First-principles data

Ca$_{2}$MgBiSb (Cmc2$_{1}$)
functional: r²SCAN+rVV10 and r²SCAN
remark: signs depend on the cell's orientation
piezoelectric strain coefficient (d15): -1.2 pC/N
piezoelectric strain coefficient (d24): -8.1 pC/N
piezoelectric strain coefficient (d31): 0.0 pC/N
piezoelectric strain coefficient (d32): -16.7 pC/N
piezoelectric strain coefficient (d33): 30.2 pC/N

La2MoO6 (I41/acd), holes
functional: r²SCAN + spin-orbit coupling
Seebeck coefficient at 600 K (doping 1e+18 per cm³): 810 μV/K
Seebeck coefficient at 600 K (doping 1e+19 per cm³): 612 μV/K
Seebeck coefficient at 600 K (doping 1e+20 per cm³): 413 μV/K
Seebeck coefficient at 600 K (doping 1e+21 per cm³): 214 μV/K

BaSO$_{4}$ (Pnma)
functional: r2SCAN
strongest infrared line: 1055 cm-1
strongest infrared line's intensity: 853 km/mol
total infrared intensity: 3292 km/mol
highest polar longitudinal frequency: 1236 cm-1

KNaPrTaO$_{5}$ (P4/nmm)
functional: r2SCAN
highest mode slope: 8.6 cm-1/GPa
highest mode Gruneisen parameter: 0.84
least Gruneisen parameter of modes from 50 cm-1: 0.3
bulk modulus: 80 GPa